SrTiP2O8 [C2/c], Si-on-P substitution, 1/8 substitution / r2SCAN (remark: doubtful: the cell isn't fully relaxed) / substitution energy 1.5 eV
MnFe2Si [Fm-3m], Ru-on-Fe substitution, 1/16 substitution / PBEsol / substitution energy 0.1 eV
BeP2 [C2/c], Cl-on-P substitution (site 1 of 5), 1/48 substitution / PET-OMat-S (machine-learned potential) / substitution energy 1.3 eV
LaAuBi [P6_3/mmc], In-on-Au substitution, 1/12 substitution / HSE06 (remark: doubtful: it includes the strain energy of another functional's geometry) / substitution energy 1.6 eV
In4AlPSb4 [Cm], Sn substituting for In (site 2 of 4), 1 in 12 / r2SCAN / substitution energy 1.1 eV
ordered WS0.25Te1.75 [P3m1], I-on-Te substitution (site 1 of 7), 1/28 substitution / rVV10 (remark: doubtful) / substitution energy 0.5 eV
TiCo2Ni3Al4 [P4mm], Zn-on-Al substitution (site 3 of 4), 1/16 substitution / PBEsol / substitution energy 0.8 eV
Co2NiB [C2], Pd-on-Ni substitution, 1/8 substitution / r2SCAN (remark: doubtful) / substitution energy 0.8 eV
Hf2Ge [I4/mcm], K-on-Hf substitution, 1/16 substitution / PBEsol / substitution energy 5.1 eV
ordered Sn0.875Ge0.125O [P4mm], Pb-on-Sn substitution (site 3 of 5), 1/14 substitution / HSE06 (remark: doubtful: it includes the strain energy of another functional's geometry) / substitution energy 0.2 eV
famatinite (Cu3SbS4), Te-on-Sb substitution, 1/4 substitution / PBEsol / substitution energy 1.1 eV
In2Al5P3As4 [R3m], Sb-on-As substitution (site 3 of 4), 1/12 substitution / rev-vdW-DF2 (remark: doubtful: it includes the strain energy of another functional's geometry) / substitution energy 0.7 eV